Simulation summary

Crystal; Symmetry; System; Functional; Result
tetragonal LaCuCoP2; No. 119; -; HSE06; N(E) within ~0.2 eV of EF 0.251 states/eV per atom
tetragonal CuTa2Sb3; No. 115; -; HSE12+SOC; N(E) within ~0.2 eV of EF 0.377 states/eV per atom
trigonal Al3CoNi; No. 156; on the lattice of Al3NiPt; rSCAN; N(E) within ~0.2 eV of EF 0.610 states/eV per atom
tetragonal VSi2; No. 139; -; HSE06; "N(E) within ~0.2 eV of EF 0.294 states/eV per atom; Fermi velocity averaged over the Fermi surface 6.984 10⁵ m/s"